SnCa3F2 in Cmcm, 1.5 GPa / r²SCAN (remark: doubtful) / mean electron mass 0.69 m_e